Calculations on rhombohedral Al2CS in R3m with PBEsol yield an elastic constant C13 of 35.60 GPa, an elastic constant C33 of 169.1 GPa and an elastic constant C44 of 42.71 GPa.

Calculations on trigonal Mg2HgSeTe2 in P3m1 with WC yield an elastic constant C13 of 28.82 GPa, an elastic constant C33 of 59.74 GPa, an elastic constant C44 of 9.61 GPa, a Poisson's ratio (Hill average) of 0.366, a longitudinal speed of sound in a polycrystal of 3.378 km/s and a transverse speed of sound in a polycrystal of 1.555 km/s.